Simulation summary

Calculations on a 3-atom Cu nanocluster on the Si(100)-(2×1) surface whose dimer atoms are each terminated by one F (lowest form found, including any reaction with the surface) with DFT (PBEsol) (remark: the same calculation in r2SCAN+rVV10 missed its lab check; an atom lies within the surface; it reacts with the surface, and a lower structure may well be missing) yield an energy per atom relative to the bulk metal of 1.14 eV and a binding energy per atom against free atoms (positive if bound) of 2.93 eV.
Calculations on Ni2 cluster on defective freestanding 1L-MoS₂, with 1 of every 16 top-face S atoms missing (lowest form found, unreacted with the surface) with rev-vdW-DF2 (remark: the same calculation in r2SCAN+rVV10 missed its lab check) yield an energy per atom relative to the bulk metal of 1.03 eV.